Computed values

Formula	System	Theory	Remark	Result
amorphous InGaZnO_x (In/Ga/Zn molar ratio 1/2/1)	O atom (bonded to 2 Ga and 1 Zn; 3.25 Å from the defect) at an O vacancy (charge 0; the missing O was bonded to 2 Ga and 1 Zn; nearest metals Ga at 1.6 Å, Ga at 1.9 Å, Zn at 2.6 Å, Ga at 3.0 Å and Ga at 3.1 Å)	r2SCAN meta-GGA	such values missed their lab check; a learned potential made the glass	¹⁷O quadrupolar coupling constant C_Q 5.37 MHz; η (EFG) 0.59
amorphous In-Ga-Zn oxide (In:Ga:Zn = 3:2:1)	Ga atom (neighbours O at 1.92, 1.92, 1.93, 1.94 and 2.02 Å; nearest metal Zn at 3.11 Å; 4.55 Å from the defect) at an O vacancy with one H 2.8 Å away (charge 0; as H on metal; the missing O was bonded to 1 In, 1 Ga and 2 Zn; the metals nearest to the vacant site are Ga at 2.0 Å, In at 2.0 Å, Zn at 2.2 Å, Zn at 2.5 Å and In at 3.6 Å)	LAK on r2SCAN geometries	a learned potential made the glass; it may ionize in a larger cell; this form is never the stable one in HSE06	integrated s spin density within the atom's PAW sphere 0.005 electrons; p-projected spin density integrated over the atomic PAW sphere 0.005 electrons; net spin of d character in the atom's projector augmented-wave sphere 0.002 electrons